* L11 PtCu (R-3m, #166), biaxially strained by +0.8% in the (10-10) plane: OFR2 mean atomic volume 13.6 Å3/atom
* Ti2NbWCo4Al4 (Cm, #8): r2SCAN calculated density 7.337 g/cm3, mean NN distance 2.478 angstrom, a-axis lattice constant 5.810 angstrom, length of lattice vector b 8.515 angstrom, c-axis length 6.712 angstrom, conventional unit cell angle β 102.5 °
* Rb2I3Br (C2/m), on the lattice of K2I3Br: PBEsol (remark: doubtful) hole effective mass (harmonic mean over directions) 1.468 m_0
* NbGaO2 (R-3m, #166): MACE-MPA-0 (machine-learned potential) isotropic shear modulus μ (Hill approximation) 42.58 GPa, Hill-averaged Young's modulus 106.2 GPa, elastic stiffness c11 167.1 GPa, elastic stiffness c12 87.08 GPa, elastic stiffness c13 5.39 GPa, elastic stiffness c33 128.2 GPa
* Cs3NaTe4 (Immm, #71), ε_[001] = +1.6%, uniaxial: HSE06 theoretical minimum direct energy gap 1.581 eV, E_strain 0.811 meV atom⁻¹, uniaxial tensile stress (negative in compression) 0.336 GPa
* CuInCl4 (C2/m, #12): r2SCAN theoretical minimum direct energy gap 0.928 eV
* SnGe3Si10 (R3m, #160), biaxially strained by -2% in the (0001) plane: PET-OMat-S (machine-learned potential) mean atomic volume 21.3 Å3/atom
* Ti2WAl3 (Cmmm, #65): r2SCAN mean atomic volume 15.6 Å3/atom